Simulation summary

* otherwise clean InP(110), reaction SiH3* → SiH2* + H* (decomposition of an adsorbed fragment; the group's H moves to a surface P atom that is three or more bonds from its site, and its Si atom bonds to a surface In atom that is two bonds from its site) at two bonded surface atoms (In-SiH3 and P-H), 1.47 nm² cell: r2SCAN+rVV10 formed H-P bond length in the final state (FS) 1.41 Å, formed Si-In bond length in the final state (FS) 2.67 Å